First-principles data

| Crystal | Space group | System | Method | Remark | Result |
|---|---|---|---|---|---|
| reduced-density amorphous InGaZnO₄ (ρ = 4.75 g cm⁻³) | - | O atom (neighbours Zn at 1.92 Å (which has 4 O), Zn at 1.95 Å (4 O), In at 2.04 Å (2 O); 3.54 Å from the defect) at an O vacancy holding one H (charge 0; as H on metal; the missing O was bonded to 2 In and 1 Ga; nearest metals Ga at 1.8 Å, In at 2.0 Å, In at 3.0 Å, Zn at 3.1 Å and In at 3.8 Å) | LAK on r2SCAN geometries | a learned potential made the glass; this form is never the stable one in HSE06 | local s spin magnetization inside the PAW sphere 0.008 electrons; p-electron spin moment of the atom within its PAW sphere 0.122 electrons |
| amorphous In-Ga-Zn oxide (In:Ga:Zn = 2:2:1) | - | O atom (bonded to 3 In at 2.13 to 2.29 Å), defect-free, quenched sample 8 | r2SCAN with semicore states | such values missed their lab check; a learned potential made the glass | ¹⁷O quadrupole coupling C_Q (eQV_zz/h) 4.05 MHz |
| Ti at the Σ9 (221)[1-10] symmetric tilt grain boundary in fcc Cu | - | substituting for Cu, 1.3 solute atoms per nm² | r2SCAN + Landauer transport | this method missed its lab check on pure metals' clean boundaries; may not be converged | change in specific resistance relative to the clean grain boundary 0.151 fΩ m²; area-normalized resistance 0.401 fΩ m²; mean electron reflectance 31.4 %; area-normalized Landauer conductance 0.7824 ×10¹⁵ S/m² |
| Co(CH3NC(CH3)NCH2)(Me-amd) adsorbed on Co/Si-terminated CoSi(100) | - | Me-amd: N,N'-dimethylacetamidinate | rev-vdW-DF2 | some starts fell apart, so it may be short-lived | minimum adsorbate–surface Co–Si distance 2.18 Å; minimum Co-Co bond length between adsorbate and surface 2.45 Å; minimum adsorbate–surface C–Co distance 2.00 Å; minimum adsorbate–surface N–Si distance 1.80 Å; minimum adsorbate–surface N–Co distance 1.94 Å; cobalt–carbon bond length in the adsorbate 2.27 Å |
| Hf₀.₅Zr₀.₅O₂ in the polar orthorhombic Pca2_1 structure doped with Si at 3.12% of cation sites and containing uncompensated O vacancies at 1.56% of O sites | - | stress-free, one quasi-random Zr16Hf15SiO63 cell, uniform polarization reversal with oxygen crossing the cation planes, through Pbcm | r2SCAN | not checked against measurements | ferroelectric switching barrier 153.4 meV per formula unit; energy of the switched state referenced to the as-built state, dopants staying on the same sites 8.4 meV per formula unit; Psp (half the switching charge along c) 71.2 μC/cm² |
| Ag₂ScAl | Fm-3m | - | RPBE + Boltzmann transport | the same calculation in r2SCAN missed its lab check | electron mean free path at 295 K, ρλ/ρph 7.29 nm; electronic mean free path at 295 K, weighted by contribution to the current 7.85 nm |
| In-Ga-Zn oxide (amorphous, 4:2:3 metal atomic ratio) | - | In atom (bonded to 6 O; to 5 O without the defect; 3.79 Å from the defect) at an O vacancy (charge 0; the missing O was bonded to 1 In, 1 Ga and 1 Zn; nearest metals Ga at 1.5 Å, In at 1.7 Å, Zn at 2.3 Å, In at 3.2 Å and Zn at 3.4 Å) | LAK on r2SCAN geometries | such values missed their lab check, which had only other elements; a learned potential made the glass | indium-115 quadrupolar coupling C_Q 185 MHz |
| GaN | P63mc | Bi on N's site at the prismatic stacking fault on (11-20), with a shift of 1/2[1-101], charge 0 | r2SCAN | - | Bader charge on Bi at the site closest to the fault plane -0.66 e; distance between bismuth and its closest atom, for Bi on the site nearest the fault plane 2.437 Å; Bader charge of Bi far from the fault -0.75 e; shortest interatomic distance to Bi at a site far from the fault 2.417 Å; ΔV_rel at a site remote from the fault plane 26.6 Å³ |
| gaseous BEt⁺ | - | doublet, rearranged, cation of: ethylboron | ωB97X-D3(BJ) | - | ZPE 1.748 eV; lowest normal-mode frequency (harmonic) 335 cm⁻¹; highest harmonic frequency ω_max 3232 cm⁻¹ |
| Si dangling bond back-bonded to three O atoms near the Si(001)/SiO₂ interface, model 2 | - | 2.6 Å into the amorphous SiO2 from interface 1, total charge 0, reaction: Si-H + H2O → Si-OH + H2 | HISS | one path at one site in one model; not checked against measurements | initial-state energy relative to the isolated neutral passivated site and gas-phase H₂O -0.14 eV; transition-state energy ETS referenced to the isolated neutral passivated dangling bond and H₂O(g) 1.80 eV |
| gas-phase reaction HfH4 → HfH3 + H | - | - | ωB97M(2)//PBE0-D3(BJ) | not checked against measurements | DH_298 (bond dissociation enthalpy) 330.6 kJ mol⁻¹ |
| aqueous equilibrium [TiO(H2O)5]²⁺ + Cl⁻ + H⁺ ⇌ [TiCl(OH)(H2O)4]²⁺ + H2O | - | - | ωB97M-V/SMD//B3LYP-D4 with 12 explicit outer waters | not checked against measurements, and ωB97M-V/SMD's mean absolute error on binding constants is 1.8 log units | common logarithm of the reaction equilibrium constant at 25 °C -2.3; ΔG° of reaction at 25 °C 13.1 kJ mol⁻¹ |
| interstitial H in amorphous In-Ga-Zn oxide (In:Ga:Zn = 3:1:2) | - | 168-atom sample no. 4 | HISS + transition-state theory with r2SCAN prefactors | a learned potential made the glass; the activation energy is too high, to judge by measurements | log D (base 10, D in cm²/s) for the +1 charge state at 100 °C -17.7; log D (base 10, D in cm²/s) for the +1 charge state at 200 °C -14.2; log D (base 10, D in cm²/s) for the +1 charge state at 300 °C -11.8; log D (base 10, D in cm²/s) for the +1 charge state at 400 °C -10.2 |
| ionization of [Si(C₃H₃O₄)(OH)₃] in water to its conjugate base [Si(C₃H₂O₄)(OH)₃]⁻ and H⁺ | - | ligand, in any protonation state: malonate | PBE0-D3(BJ)/SMD//B3LYP-D4 with no outer waters and a literature proton hydration energy | the same calculation in ωB97M-V/SMD missed its lab check; the method's mean absolute error on like measurements is 4.1 log units | pK_a at 25 °C 4.0 |
| Pt₂CuAl | P4/mmm | - | RPBE | - | length of lattice vector a 4.020 Å; c 3.565 Å |
| substrate-free HfO₂ film 8 cation layers thick, cut parallel to the (-101) plane of the monoclinic P21/c crystal | - | at -1.5% biaxial strain, bare | r2SCAN+rVV10 | not checked against measurements | effective coordination number (ECN) in cation layer 1 from the surface, top and bottom averaged 5.2; effective coordination number (ECN) in cation layer 2 from the surface, top and bottom averaged 6.9; effective coordination number (ECN) in cation layer 3 from the surface, top and bottom averaged 6.7; effective coordination number (ECN) in cation layer 4 from the surface, top and bottom averaged 6.8 |
| gallium antimonide | F-43m | Si_Ga at the (111) intrinsic stacking fault, charge +1 | HSE06 on r2SCAN geometries | not checked against measurements | dopant segregation energy at the site closest to the fault plane, taken from the side of the polar fault with the lower dopant energy, negative values meaning segregation is favored -0.002 eV |
| substitutional N at the O site in a-InGaZnO with In:Ga:Zn = 10:1:1 | - | at an O site originally bonded to Ga at 1.84 Å, In at 2.04 Å, In at 2.14 Å | r2SCAN | a learned potential made the glass; not checked against measurements, and a related check on crystals missed; a single hole may be bound too weakly; one site in one model | correlation energy U including structural relaxation 0.13 eV |
| clean monoclinic ZrO₂(-111) | - | ordered monolayer of the carboxylic acid C13H26O2 (R-COOH → RCOO* + H*, R = dodecyl, H* on a surface anion), 2.25 molecules per nm², 1 per cell | rev-vdW-DF2 | this kind of calculation missed its lab check; such changes were mostly too negative | vacuum level shift ΔE_vac on coating, excluding band bending -0.71 eV |
| AlOF in amorphous form | - | reaction Al(Me2amd)* + F* + H(Me2amd)(g) → Al(Me2amd)2* + HF(g) (Me2amd = N,N'-dimethylacetamidinate) at a top Al atom (originally bonded to 4 F and 2 O), in a rebuilt form of the surface, 1.39 nm² cell | r2SCAN+rVV10 | not checked against measurements; a state may be metastable; one site of one small amorphous model | ΔE_rxn for the ligand-uptake step 1.51 eV |
| TaC(001)/m-HfO₂(001)/TaC(001) MIM structure | - | O atom (bonded to 2 Hf at 2.03 to 2.04 Å and 1 Ta at 2.14 Å; 2.1 Å into the monoclinic HfO2(001) from the electrode's outer plane) in a stack | r2SCAN ΔSCF | atoms' shifts narrowly missed their lab check; one small model of the interface; the shift's zero is unsure by a few tenths of an eV | oxygen 1s binding energy minus its average over the monoclinic HfO₂(001) region 3 to 5.5 Å away from the metal -0.76 eV |
| reaction Ru(cymene)(chd)* → Ru(cyclo[C(CH(CH3)2)CHCHC(CH2)CHCH])(chd)* + H* on Ru(0001) precovered with 3.8 NH per nm² | - | 1.59 nm² cell, chd: 1,3-cyclohexadiene, cymene: p-cymene | rev-vdW-DF2 | this method missed its lab check on clean surfaces' barriers; it binds differently on the clean surface | ETS(covered) − ETS(clean), both relative to the gas phase 0.79 eV |
| aqueous conversion of [Hf(NH2O)(OH)(H2O)5]²⁺ (distorted dodecahedral, singlet, ligand bound by 1 O on N and 1 amine N) to [Hf(NH2OH)(OH)2(H2O)3]²⁺ (octahedral, singlet, ligand bound by 1 O on N, protonated at amine N) | - | balanced by liquid water; ligand, in any protonation state: hydroxylamine | ωB97M-V/SMD//B3LYP-D4 with no outer waters | not checked against measurements | Gibbs energy change under standard-state conditions at 25 °C -1.5 kJ mol⁻¹ |
| the gas-phase dissociative electron attachment e⁻ + HfCl(NH2) → HfCl + NH2⁻ | - | - | ωB97M-V//ωB97X-D3(BJ) | not checked against measurements; the spin-orbit correction may lower a closed shell slightly too much | thermochemical threshold at 0 K 3.87 eV |